Simulation summary

scalar-relativistic MP2 predicts that an isolated neutral Zr–Tc atom pair (lowest state found, impact parameter b = 0, vs. Ecm) (remark: not checked against measurements; less sure, as one determinant describes the pair poorly) has a r_min at 3000 eV of 0.4731 Å.